Calculated properties

compound  space group  method  DOS within ~0.2 eV of E_F [states/eV per atom]  average v_F [10⁵ m/s]
Hg2Y  P6/mmm  DFT-HSE06  0.555  6.405
wolfram (W)  P6/mmm  mBEEF  1.270  3.787